Compound  Space group  Method  Equilibrium volume V0 from ML force field relaxation only (no DFT relaxation) [A^3/atom]  Formation energy from a machine-learning potential on its own relaxed structure without DFT relaxation [eV per atom]  ML-potential decomposition energy (negative if stable, structure relaxed by the potential and not by DFT) [meV per atom]
Sc2Pb  #139  a learned potential, on a structure that the potential relaxed and DFT didn't  24.06  -0.483  36
Nd5Sc3O12  #33  a learned potential, on a structure that the potential relaxed and DFT didn't  13.47  -3.806  50